DFT results

Calculations on an O atom (bonded to 2 In and 1 Ga at 1.86 to 2.13 Å) in low-density non-crystalline InGaZnO4 (mass density 4.75 g/cm³) (undefected host, quenched structure no. 8) with r²SCAN (remark: such values missed their lab check; a learned potential made the glass) yield a ¹⁷O quadrupole coupling C_Q (eQV_zz/h) of 4.83 MHz and an electric-field-gradient (EFG) asymmetry η of 0.14.